First-principles data

compound & system & theory & Bader charge of the Zn atom [e] & total Bader charge of the ligands [e] & outward displacement of the Zn atom [Å] & length of the Zn atom's shortest bond to the surface [Å] & number of the Zn atom's remaining bonds to the surface \\
\hline
bare (10-10) surface of wurtzite ZnO & top Zn atom (originally bonded to 3 O) carrying 2 Cl and 2 PEt3 (the surface has 2 H on its O atoms), simulation cell with a 1.34 nm² cross-section parallel to the surface & r2SCAN+rVV10 & 1.00 & -0.89 & 2.43 & 1.95 & 1 \\